With PET-MAD-S 1.6 (machine-learned potential), we obtain for ordered W0.25Mo0.75 [No. 10] a shear modulus (Hill average) of 104.2 GPa and a Young's modulus (Hill average) of 264.1 GPa.
With PET-OMat-S (machine-learned potential), we obtain for ordered Sn0.5Si0.5 [No. 4] a shear modulus (Hill average) of 25.35 GPa, a Young's modulus (Hill average) of 62.66 GPa, a Poisson's ratio (Hill average) of 0.236, a Vickers hardness (empirical estimate) of 3.828 GPa, a longitudinal speed of sound in a polycrystal of 3.827 km/s and a transverse speed of sound in a polycrystal of 2.250 km/s.
Calculations on Co3PtTe4 [No. 10] with MACE-MPA-0 (machine-learned potential) yield a shear modulus (Hill average) of 33.05 GPa, a Young's modulus (Hill average) of 88.98 GPa, a Poisson's ratio (Hill average) of 0.346, a longitudinal speed of sound in a polycrystal of 3.827 km/s, a transverse speed of sound in a polycrystal of 1.856 km/s and an elastic Debye temperature of 232.4 K.
With PET-OMAD-S (machine-learned potential), we obtain for MoNb2CN2 [No. 156] a shear modulus (Hill average) of 63.03 GPa, a Young's modulus (Hill average) of 175.8 GPa, an elastic constant C11 of 414.0 GPa, an elastic constant C12 of 192.6 GPa, an elastic constant C13 of 229.9 GPa and an elastic constant C33 of 359.3 GPa.
With PET-OMat-S (machine-learned potential), we obtain for GaBP2 [No. 156] a shear modulus (Hill average) of 74.31 GPa, a Young's modulus (Hill average) of 179.3 GPa, an elastic constant C11 of 183.5 GPa, an elastic constant C12 of 50.97 GPa, an elastic constant C13 of 42.15 GPa and an elastic constant C33 of 294.5 GPa.
Calculations on bcc Fe [Im-3m] with MEAM (force field) yield a shear modulus (Hill average) of 86.21 GPa, a Young's modulus (Hill average) of 221.9 GPa, an elastic constant C11 of 242.3 GPa, an elastic constant C12 of 139.0 GPa and an elastic constant C44 of 121.5 GPa. As measured, it has a shear modulus of 82 GPa (polycrystal, electrolytic), a Young's modulus of 210 GPa (α, 293 K), a C11 of 230 GPa (single crystal, 300 K), a C12 of 135 GPa (α, single crystal, 298 K) and a C44 of 118 GPa (single crystal, 300 K).
Calculations on ordered In0.5Ga0.5Sb [No. 156] with LDA (remark: doubtful) yield a shear modulus (Hill average) of 26.43 GPa, a Young's modulus (Hill average) of 67.35 GPa, an elastic constant C11 of 86.76 GPa, an elastic constant C12 of 33.68 GPa, an elastic constant C13 of 25.18 GPa and an elastic constant C33 of 106.5 GPa.
Calculations on GeSi2C3 [No. 119] with PBEsol yield a shear modulus (Hill average) of 173.5 GPa, a Young's modulus (Hill average) of 407.8 GPa, an elastic constant C11 of 475.5 GPa, an elastic constant C12 of 24.52 GPa and an elastic constant C13 of 130.5 GPa.
With PBEsol, we obtain for ordered GeSe0.5Te0.5 [No. 123] a shear modulus (Hill average) of 37.78 GPa, a Young's modulus (Hill average) of 91.05 GPa, an elastic constant C11 of 104.3 GPa, an elastic constant C12 of 50.31 GPa, an elastic constant C13 of -1.06 GPa and an elastic constant C33 of 157.7 GPa.
Calculations on cubic dititanium carbide with GFN1-xTB (tight binding) yield a shear modulus (Hill average) of 79.07 GPa, a Young's modulus (Hill average) of 210.3 GPa, an elastic constant C11 of 303.0 GPa, an elastic constant C12 of 157.6 GPa and an elastic constant C44 of 83.63 GPa.
Calculations on NiAs-type AuSn with MACE-MPA-0 (machine-learned potential) yield a shear modulus (Hill average) of 14.97 GPa, a Young's modulus (Hill average) of 42.04 GPa, an elastic constant C11 of 90.94 GPa, an elastic constant C12 of 71.05 GPa, an elastic constant C13 of 55.96 GPa and an elastic constant C33 of 112.5 GPa. In the lab, it shows a Young's modulus of 71 GPa (δ, bulk specimen, resonance).
Calculations on CdZnAl4O8 [F-43m] with MACE-MPA-0+D3(BJ) (machine-learned potential) yield a shear modulus (Hill average) of 77.17 GPa, a Young's modulus (Hill average) of 203.6 GPa, an elastic constant C11 of 245.6 GPa, an elastic constant C12 of 159.1 GPa, an elastic constant C44 of 113.7 GPa and a Poisson's ratio (Hill average) of 0.319.
Calculations on TiNbMo4 [No. 10] with PET-OMAD-S (machine-learned potential) yield a shear modulus (Hill average) of 71.81 GPa, a Young's modulus (Hill average) of 193.7 GPa, a Poisson's ratio (Hill average) of 0.349, a longitudinal speed of sound in a polycrystal of 5.766 km/s, a transverse speed of sound in a polycrystal of 2.780 km/s and an elastic Debye temperature of 372.1 K.
With r2SCAN, we obtain for Cd2SeTe [P-4m2] a shear modulus (Hill average) of 14.54 GPa, a Young's modulus (Hill average) of 39.45 GPa, an energy relative to the P3m1 structure of -5.96 meV/atom, a Poisson's ratio (Hill average) of 0.356 and a longitudinal speed of sound in a polycrystal of 3.412 km/s.
With PET-OMat-S (machine-learned potential), we obtain for W2CoNi [No. 47] a shear modulus (Hill average) of 97.12 GPa, a Young's modulus (Hill average) of 258.3 GPa, a Poisson's ratio (Hill average) of 0.330, a longitudinal speed of sound in a polycrystal of 5.020 km/s, a transverse speed of sound in a polycrystal of 2.529 km/s and an elastic Debye temperature of 356.6 K.
With PET-OMat-S+D3(BJ) (machine-learned potential), we obtain for ordered GaP0.5As0.5 [No. 156] a shear modulus (Hill average) of 43.06 GPa, a Young's modulus (Hill average) of 107.9 GPa, an elastic constant C11 of 137.0 GPa, an elastic constant C12 of 51.69 GPa, an elastic constant C13 of 29.10 GPa and an elastic constant C33 of 160.3 GPa.